First-principles data

Within PBEsol, BaPt$_5$ in P6/mmm (remark: doubtful) is found to have a density of electronic states g(E) within roughly 0.2 eV on either side of the Fermi level of 0.708 states/eV per atom.
BaPdRhGe2 in I-4m2 (on the lattice of BaCoRhGe2) was studied in r2SCAN, where its density of electronic states g(E) within roughly 0.2 eV on either side of the Fermi level equals 0.602 states/eV per atom, its direction-averaged ω$_p$ equals 3.846 eV, its bare in-plane plasma frequency ω$_p$,ab equals 3.901 eV, its ħω_p,c equals 3.735 eV, its orientation-averaged ρλ product equals 15.81 10⁻¹⁶ Ω m² and its product of resistivity and electron mean free path in the ab plane equals 14.54 10⁻¹⁶ Ω m².
Within rev-vdW-DF2, NbRuSi in P-6m2 is found to have a density of electronic states g(E) within roughly 0.2 eV on either side of the Fermi level of 0.535 states/eV per atom and an average v$_F$ of 5.305 10⁵ m/s.
SrIr2In2 in I4/mmm was studied in AM05, where its density of electronic states g(E) within roughly 0.2 eV on either side of the Fermi level equals 0.459 states/eV per atom.
CaF2-type CoSi$_2$ was studied in LDA, where its density of electronic states g(E) within roughly 0.2 eV on either side of the Fermi level equals 0.336 states/eV per atom and its average v$_F$ equals 7.559 10⁵ m/s.
CuAl2-type Ta$_2$Ni ((001) biaxial strain, ε = +3%) was studied in BEEF-vdW, where its density of electronic states g(E) within roughly 0.2 eV on either side of the Fermi level equals 1.000 states/eV per atom, its strain energy E$_s$ equals 33.16 meV per atom and its average in-plane stress (σ$_{xx}$ + σ$_{yy}$)/2 (tensile > 0) equals 10.71 GPa.
NbSiSb in P4/nmm was studied in r2SCAN, where its density of electronic states g(E) within roughly 0.2 eV on either side of the Fermi level equals 0.160 states/eV per atom, its direction-averaged ω$_p$ equals 2.385 eV, its bare in-plane plasma frequency ω$_p$,ab equals 2.409 eV, its ħω_p,c equals 2.334 eV, its orientation-averaged ρλ product equals 46.45 10⁻¹⁶ Ω m² and its product of resistivity and electron mean free path in the ab plane equals 43.50 10⁻¹⁶ Ω m².
Within LDA, GaAl$_3$N$_2$P$_2$ in Cmm2 is found to have a density of electronic states g(E) within roughly 0.2 eV on either side of the Fermi level of 0.125 states/eV per atom.
Ba$_4$NiZn in P4/mmm was studied in r2SCAN, where its density of electronic states g(E) within roughly 0.2 eV on either side of the Fermi level equals 0.985 states/eV per atom.
TlSiP in R3m (same cell size and shape as AlSiP) was studied in PBEsol, where its density of electronic states g(E) within roughly 0.2 eV on either side of the Fermi level equals 0.071 states/eV per atom.
Sc$_2$CuGa$_3$ in P3m1 was studied in r2SCAN+rVV10, where its density of electronic states g(E) within roughly 0.2 eV on either side of the Fermi level equals 0.199 states/eV per atom.
Within PBEsol, CdHfZn in I4mm is found to have a density of electronic states g(E) within roughly 0.2 eV on either side of the Fermi level of 0.536 states/eV per atom, an average v$_F$ of 5.487 10⁵ m/s, a VRH shear modulus G of 46.88 GPa, a polycrystalline Young's modulus (Hill) of 121.7 GPa, an elastic stiffness coefficient c$_{11}$ of 144.0 GPa and an elastic stiffness coefficient c$_{12}$ of 85.17 GPa.
Ti5CuAl4 in P4/mmm was studied in r2SCAN, where its density of electronic states g(E) within roughly 0.2 eV on either side of the Fermi level equals 0.769 states/eV per atom.
ZrCuPdAl in F-43m was studied in LDA, where its density of electronic states g(E) within roughly 0.2 eV on either side of the Fermi level equals 0.390 states/eV per atom and its average v$_F$ equals 4.461 10⁵ m/s.
Within HISS, VNi in Cmmm (same cell size and shape as VRh) is found to have a density of electronic states g(E) within roughly 0.2 eV on either side of the Fermi level of 0.734 states/eV per atom and an average v$_F$ of 2.819 10⁵ m/s.
Within BLYP, Co$_2$NbSi$_2$ in I4/mmm ((100) biaxial strain, ε = +0.8%) is found to have a density of electronic states g(E) within roughly 0.2 eV on either side of the Fermi level of 0.501 states/eV per atom.